First-principles data

| formula | symmetry | system | method | remark | result |
|---|---|---|---|---|---|
| 3C-BaOsO3 | - | at p = 16 GPa | r2SCAN meta-GGA | without LO-TO splitting | highest optical phonon frequency at Γ 675 1/cm |
| Cu2 Hg1 S1 Se1 Si1 Te2 | Cm | sheared by +2.4% between the [001] and [010] axes | r2SCAN meta-GGA | - | frequency of the lowest Γ-point optical mode (negative values denote imaginary frequencies) 22.35 1/cm |
| Cd1 Cu4 Sc1 | F-43m | +2.4% biaxial strain parallel to (110) | r2SCAN meta-GGA | - | cell volume per atom 14.7 Å³/atom |
| Al4 Ga1 In1 N6 | Cm | - | r2SCAN+D3(BJ) | - | average electron effective mass 0.29 mₑ |